Calculated properties

formula  theory  remark  forward activation barrier from the adsorbed reactant [eV]
(CH₃)₃CN(ads) → CH₃C(CH₂)(CH₃)N(ads) + H(ads) on the Mo(111) surface  optB88-vdW//rev-vdW-DF2  the same calculation in rev-vdW-DF2 missed its lab check  0.73
ring-opening reaction of cyclo[C(CC)CCCCHCH]* to adsorbed CCHCHC(CC)CC over Ru(101̄1)  r²SCAN+rVV10//rev-vdW-DF2  the same calculation in rev-vdW-DF2 missed its lab check  0.82